LDA predicts that InCaLiF6 (P-31c) has a conduction-band effective mass of 0.65 m_e.
r2SCAN gives Zr2LaCsO6 (Amm2) (remark: doubtful) a conduction-band effective mass of 0.69 m_e.
PBE+D3(BJ) gives Sn2TiS6 (P-3m1) ((0001) biaxial strain, ε = -1.6%) a conduction-band effective mass of 0.83 m_e.
GFN1-xTB (tight binding) predicts that SnSi4C5 (P3m1) has a conduction-band effective mass of 0.75 m_e.
PBEsol gives Al7GaP8 (R3m) ((11-20) biaxial strain, ε = -1%) a conduction-band effective mass of 0.33 m_e.
LDA gives Al3Sb2Bi (I-4m2) a conduction-band effective mass of 0.06 m_e.
PBE gives Ba3Ti2O7 (Fmm2) (-1% biaxial strain in the (001) plane) a conduction-band effective mass of 0.81 m_e.
BLYP gives hafnium oxide (P4_2/nmc) (P = 8 GPa) a conduction-band effective mass of 0.79 m_e.
PBE predicts that willemite-II Si3N4 (I-43d) (+1.2% uniaxial strain along [111]) (remark: doubtful) has a conduction-band effective mass of 0.78 m_e. In experiments on Si3N4 (amorphous), the electron mass is 0.5 m_e (film, approximate value).
LDA predicts that wurtzite aluminum nitride has a conduction-band effective mass of 0.32 m_e.
PBE gives Ti2CaSrO6 (Cmcm) ((001) biaxial strain, ε = +1%) (remark: doubtful) a conduction-band effective mass of 0.70 m_e.
GFN1-xTB (tight binding) predicts that Ge5Si (Imm2) ((001) biaxial strain, ε = +0.5%) (remark: doubtful: the gap is so narrow that the bands may be inverted) has a conduction-band effective mass of 0.31 m_e.
PBE predicts that CdZnBe10O12 (P1) has a conduction-band effective mass of 0.58 m_e.
LDA gives mercurous bromide (I4/mmm) a conduction-band effective mass of 0.34 m_e.
PBEsol predicts that cubic perovskite lead metastannate (uniaxial strain ε = -2% along [001]) has a conduction-band effective mass of 0.25 m_e.
r2SCAN+rVV10 predicts that GaIn3Te2Se2 (P3m1) has a conduction-band effective mass of 0.09 m_e.